First-principles data

1. Y3Sc2InN6 in P-3m1: OFR2 calculated widest gap near the Fermi level 0.596 eV, calculated gap between filled and empty levels 0.596 eV
2. Sr2Fe3O3S2 in Pbam, orthorhombic, nitrogen replacing sulfur (NS), 1 in 8: DFT (r2SCAN) density of states within about 0.4 eV of the Fermi level 0.215 states/eV per atom, spin polarisation near the Fermi level -89.08 %, net spin moment of the cell 49 μB, largest spin moment on one atom 3.612 μB
3. Ir4Al, (100) film, about 9 Å thick ({310} on the underlying cubic axes), with Co for the outermost Ir: BEEF-vdW work function 4.79 eV
4. iron chromium sulfide in C2/m, monoclinic, (001) surface, 15.3 Å film: DFT (r2SCAN) magnetic moment 0.97 μB/atom
5. MgScCu2 in Fm-3m, cubic, (110) surface, 4.5 Å film: hybrid DFT (HSE06) (remark: doubtful: it includes the strain energy of another functional's geometry) surface energy 1.24 J/m2
6. Al3GaSe4TeS in Pm, monoclinic: hybrid DFT (HSE06) energy of mixing from Ga4Se4TeS and Al4Se4TeS in the Pmm2 structure 0.961 meV/atom
7. BaAu3Ga2 in P6/mmm, neutral H interstitial, 36-atom cell, from the pure elements: DFT (r2SCAN) formation energy 0.34 eV
8. K2NiF4-type dicalcium silicate in I4/mmm, tetragonal, silver replacing calcium (AgCa), 1 in 10: rSCAN net spin moment of the cell 1 μB, largest spin moment on one atom 0.286 μB
9. Nb2Pt3S6Se4 in P3m1, trigonal, chromium replacing niobium (CrNb) (next to 6 S), 1 in 6: r2SCAN+rVV10 lattice constant a 3.545 Å, lattice constant c 28.12 Å, mean distance from the doped site to its 6 nearest neighbours 2.442 Å, change in volume per atom -0.014 %
10. Zr3Sn in Cmcm, orthorhombic: DFT (r2SCAN) density of states within about 0.2 eV of the Fermi level 0.806 states/eV per atom
11. Rh3NiAl4 in P4/mmm, tetragonal: v2-sregTM density of states within about 0.4 eV of the Fermi level 0.368 states/eV per atom
12. La5AgIn4 in P4/mmm: BEEF-vdW (remark: doubtful: it includes the strain energy of another functional's geometry) formation energy -0.46 eV/atom
13. fergusonite lanthanum niobate, ruthenium replacing niobium (RuNb), 12.5% Ru: DFT (PBEsol) net spin moment of the cell 1 μB, largest spin moment on one atom 0.503 μB
14. Ba2MnZn2As2O2 in I4/mmm, tetragonal, neutral zinc vacancy (VZn), 36-atom cell, from the pure elements: DFT-LDA (remark: doubtful: it includes the strain energy of another functional's geometry) formation energy 0.35 eV
15. Sc3Mo4 in I4/mmm, tetragonal: DFT (PBEsol) density of states within about 0.2 eV of the Fermi level 0.982 states/eV per atom
16. InGaAl3As5 in Cm, monoclinic: DFT (r2SCAN) hole mass (harmonic mean over directions) 0.233 m_e
17. YHf4Ru5 in P4/mmm, tetragonal: HSE03 calculated band gap 0.00 eV
18. B4 magnesium sulfide, (11-20) surface, 6.0 Å film: HSEsol calculated band gap 4.23 eV
19. Mg2CdZnSe4 in I-42m, tetragonal, (100) surface, 5.9 Å film: WC ionization potential 5.89 eV
20. NbAuAl in P6_3/mmc, hexagonal: DFT (r2SCAN) lattice constant a 4.434 Å, lattice constant c 5.877 Å
21. phi-AgIn2 in I4/mcm, tetragonal: DFT (r2SCAN) lattice constant a 6.852 Å, lattice constant c 5.736 Å [experiment: a = 6.883, c = 5.615 Å (CuAl2 type)]
22. LiO2Cl, sulfur replacing chlorine (SCl) in a sheet, 1 in 8: DFT (PBEsol) (remark: doubtful) electron affinity 3.18 eV
23. SrSiAs2 in I-42d, tetragonal, (110) surface, 5.0 Å film: hybrid DFT (HSE06) electron affinity 2.94 eV
24. HfSSe in C2/m, monoclinic, 2D form, 5 layers: HSE06+D3(BJ) calculated band gap 1.38 eV